First-principles data

When diffusion of the pair of substitutional P and a vacancy on Al sites in bulk θ-CuAl2 is calculated with PBEsol (remark: not checked against measurements), the migration energy is 0.83 eV.
When vacancy-assisted antimony migration in Pd2Si (P-62m) (occupying the Pd lattice site, associated with a missing Pd atom) is calculated with r2SCAN (remark: not checked against measurements; the whole cell distorts, so it may depend on the cell's size; an upper bound; activation energies built on it missed their lab check), the migration energy in the (001) plane is 1.29 eV, the upper-bound activation energy for migration in three dimensions is 2.63 eV and the peak energy of the highest impurity–vacancy exchange step, measured from the most strongly bound impurity–vacancy pair is 1.29 eV.
We ran RPBE on r2SCAN geometries on molybdenum hopping between interstitial positions in ZrC (Fm-3m) (remark: not checked against measurements) and found that its migration barrier in all three dimensions is 0.78 eV and its transition-state solution energy of Mo, highest saddle, vs. elemental bulk Mo is 8.99 eV.
When vacancy-assisted antimony migration in NbB2 (P6/mmm) (occupying the Nb lattice site, associated with a missing Nb atom) is calculated with r2SCAN (remark: not checked against measurements; the ideal crystal is unstable in this method; activation energies built on it missed their lab check), the migration energy in the (001) plane is 5.12 eV, the upper-bound activation energy for migration in three dimensions is 7.82 eV and the peak energy of the highest impurity–vacancy exchange step, measured from the most strongly bound impurity–vacancy pair is 1.59 eV.
We ran RPBE on the Mo adatom on the terminating Si layer of the C11b MoSi2(101) slab (without reconstruction, thermodynamically most stable termination) (remark: the same calculation in r2SCAN missed its lab check on pure metals' adatoms; this ideal face wouldn't be stable in equilibrium) and found that its migration energy Em for motion along [010] is 0.88 eV.
We ran RPBE on r2SCAN geometries on vacancy-assisted osmium migration in WC (P-6m2) (occupying the C lattice site, associated with a missing C atom) (remark: not checked against measurements; an upper bound; activation energies built on it missed their lab check) and found that its migration energy in the (001) plane is 3.68 eV, its upper-bound activation energy for migration in three dimensions is 4.75 eV and its peak energy of the highest impurity–vacancy exchange step, measured from the most strongly bound impurity–vacancy pair is 3.39 eV.
We ran PBEsol on diffusion of the pair of substitutional Al and a vacancy on Ni sites in bulk MnP-type NiSi (remark: not checked against measurements; a path might leave an antisite behind) and found that its migration energy is 2.17 eV.
When Os migration by the interstitial mechanism in ZrSi2 (Cmcm) (axes c < a < b) is calculated with r2SCAN (remark: not checked against measurements), the migration barrier Em (∥ [100]) is 3.91 eV, the upper bound on Em for in-plane migration in (010) is 3.96 eV, the upper-bound activation energy for migration in three dimensions is 6.27 eV and the transition-state solution energy of Os, highest saddle, vs. elemental bulk Os is 3.46 eV.